We ran r2SCAN+rVV10 on a top Ni atom (originally bonded to 5 Cl) carrying 2 I (the surface has 2 Cl fewer) on NiCl2(10-14) (1.44 nm² cell) and found that its Bader net atomic charge (NAC) of Ni is 0.95 e, its total Bader charge of the ligands is -0.65 e, its displacement of the Ni atom toward the vacuum is 0.14 Å, its length of the shortest bond between Ni and a surface atom is 2.29 Å and its Nb(Ni–surface), remaining is 3.